DFT results

Compound  Symmetry  Case  Method  Remark  Result
V8Mo  I4/mmm  (101) surface, 8.5 Å film  DFT-r2SCAN  -  mean distance to the closest neighbouring atom 2.462 angstrom; z_max − z_min of the slab's atomic positions 7.158 angstrom; closest atom–atom distance 2.381 angstrom
tetragonal NbNiGe  I4/mmm  -  DFT-PBEsol  -  E_f -0.5 eV/atom
FeCo6P4  P-6m2  Ni substituting for Co (4-fold site), 1 in 18  SevenNet-l3i5 (machine-learned potential)  not the ground state  substitution energy E_sub 0.0 eV
Zn7S4Se3  Cm  neutral Se vacancy (site 1 of 3), 28-atom cell  DD-r2SCANH  -  calculated width of the largest electronic gap close to E_F 2.815 eV; calculated HOMO-LUMO gap 2.815 eV
ilmenite-type MgGeO3  R-3  Co substituting for Ge, 1 in 14  DFT-PBEsol  -  net spin magnetic moment per cell 1 μB; max. atomic spin moment m_s 0.739 μB
monoclinic CaZn3Ge2  C2/m  -  PET-OMAD-S (machine-learned potential)  -  bulk modulus B 62 GPa
tetragonal zirconia  -  Ag-for-Zr substitution, 12.5% Ag  DFT-r2SCAN  -  unit cell dimension c 5.255 angstrom; mean distance between the dopant and its 4 nearest neighbours 2.081 angstrom; per-atom volume change ΔV/V_0 1.455 %
orthorhombic Ge6Se5S  Imm2  -  PET-MAD-S 1.6 (machine-learned potential)  doubtful: it includes the strain energy of another functional's geometry  energy of mixing ΔE_mix (reference states: GeS and GeSe, both in space group Amm2) 2.942 meV atom⁻¹
RhPd3  I4/mmm  -  vdW-DF2  -  DOS within ~0.4 eV of E_F 1.589 states/eV per atom; near-E_F spin polarization -5.38 %; max. atomic spin moment m_s 0.724 μB
MnPd5Bi  P4/mmm  -  DFT-r2SCAN  -  DOS within ~0.4 eV of E_F 0.430 states/eV per atom; near-E_F spin polarization 9.79 %; max. atomic spin moment m_s 4.153 μB
tetragonal yttrium tantalate (YTaO4)  I41md  (1 1 0) surface plane, 12.2 Å film  DFT-PBEsol  -  electron affinity χ 3.5 eV
trigonal TiTa3W2N6  P3m1  P-for-N substitution (site 4 of 6), 16.7% P  PBEsol+DMFT  -  highest long-lived on-site d-electron moment in the paramagnetic (PM) phase 0.236 μB; largest instantaneous d-shell magnetic moment 1.389 μB